Calculated properties

PBEsol ΔSCF on r2SCAN geometries gives the point defect Ga_i in InGaZnO4 (IGZO) [P2/m, monoclinic] (Ga and Zn ordered in rows, charge +3, atom: Zn with 5 O at 1.89 to 2.28 Å, 2 Ga at 2.61 to 2.62 Å and 3 In at 2.70 to 2.75 Å, part of the defect) (remark: such values missed their lab check, which had only other elements; metastable, as the same atoms form a lower defect) a core-level Zn 2p binding-energy shift (relative to the perfect crystal) of 1.87 eV.
rev-vdW-DF2 predicts that H2* dissociation into 2 H* on the N/Ti-terminated TiN(100) surface has a H-H distance in the transition state (breaking bond) of 1.19 Å, a magnitude of the transition state's imaginary frequency (rigid slab) of 1003 cm-1, a net Bader charge on the adsorbate in the transition state of -0.14 e and a zero-point correction to the forward barrier of -0.02 eV.
r2SCAN gives one extra K atom in porous carbon-doped silicon oxide (SiCOH) with two methyl groups for each three Si (charge state +1, averaged over the lowest-energy site in each cell) (remark: the glass is a bond-switching model) a Bader charge of K of 0.91 e and a net spin moment of 0 μB.
ωB97M-V/SMD//B3LYP-D4 gives the aqueous cleavage of the Ge-H bond of GeH(GeH3)2-H (a cluster model of germanium) by water (helped by ethylenediamine) (associative pathway, 3 additional explicit waters, etchant concentration 1 mol/L) (remark: this method missed its lab check; rough, as its top isn't a saddle; ωB97M-V's barriers for Ge and SiGe are far above those from measured etch rates) a Gibbs energy barrier at 25 °C (largest rise from the reactants or any minimum reached first) of 148.6 kJ/mol, a log10 of the Eyring rate per bond in s⁻¹ (25 °C, 1 mol/L of etchant) of -13.2 and a log10 of the second-order Eyring rate constant per bond in L mol⁻¹ s⁻¹ (25 °C, dilute limit) of -13.2.
r2SCAN+rVV10 predicts that a top In atom (originally bonded to 3 O and 3 F) carrying 1 NMe2 (the surface has 1 F fewer) on fluorine-terminated bixbyite-type In2O3(111) with a F surface density of 3.4 nm⁻² (periodic surface cell, 1.78 nm² in area) has a Bader charge of the In atom of 1.94 e, a total Bader charge of the ligands of -0.45 e, an outward displacement of the In atom of 0.18 Å, a length of the In atom's shortest bond to the surface of 2.13 Å and a number of the In atom's remaining bonds to the surface of 5.
B2GP-PLYP-D3(BJ)//ωB97X-D3(BJ) predicts that the gas-phase dissociative ionization e⁻ + MoO2Cl2(NMe3) → MoOCl2(NMe3)⁺ + O + 2 e⁻ (remark: not checked against measurements) has a thermochemical threshold energy at 0 K of 12.81 eV.
r2SCAN+rVV10 gives the reaction Sn* + CF3COOH(g) → Sn(CF3COO)* + H* (on O) at a top Sn atom (originally bonded to 5 O) on clean (110) facet of rutile-structured SnO2 (periodic surface cell, 1.29 nm² in area) (remark: not checked against measurements; sensitive to the slab's thickness) a reaction energy of the ligand's uptake of -3.15 eV.
PBE0-D3(BJ)//ωB97X-D3(BJ) gives the gas-phase ion-pair formation e⁻ + AlH3(PH3) → AlH2(PH3)⁺ + H⁻ + e⁻ (remark: not checked against measurements) a thermochemical threshold energy at 0 K of 8.80 eV.
r2SCAN+rVV10 gives MoCl5 adsorbed on Cl-terminated Si(100)-(2×1) with one Cl per dimer atom (adsorbed as the whole molecule, 0.85 per square nanometre) a deformation energy of the surface of 0.00 eV, a deformation energy of the adsorbate of 0.00 eV, an interaction energy of the deformed adsorbate and surface of -0.40 eV, a nonlocal dispersion term of the adsorption energy of -0.29 eV, a zero-point energy change on adsorption of 0.01 eV and a highest harmonic wavenumber of the adsorbate of 441 cm-1.
r2SCAN predicts that Mg_i migration in polar orthorhombic hafnia [Pca21, orthorhombic] (path: the lowest for long-range travel along one line, charge +2) (remark: not checked against measurements) has a lowest principal value of the saddle's elastic dipole less the ground state's orientation average (positive if it expands the crystal) of -15.4 eV, a middle principal value of the saddle's elastic dipole less the ground state's orientation average (positive if it expands the crystal) of -3.1 eV and a highest principal value of the saddle's elastic dipole less the ground state's orientation average (positive if it expands the crystal) of 11.1 eV.
rev-vdW-DF2 predicts that IrI3 on the (111) surface of iridium (remark: this method missed its lab check) has an adsorption energy (negative if bound) of -6.18 eV and a formation energy (against Ir(s), HI(g) and H2(g)) of -4.19 eV.
RPBE//r2SCAN+rVV10 gives the reaction 1/2 Br2(g) → Br(surface) on Br adsorbed on clean NiAl(110), coverage 17.3 nm⁻² (periodic surface cell, 0.92 nm² in area) (remark: r2SCAN+rVV10 missed its lab check; a rebuilt layer, which a real surface needn't reach) a mean reaction energy (from zero up to this coverage) of -0.82 eV and a mean reaction energy (from 13.0 per nm² up to this coverage) of -0.01 eV.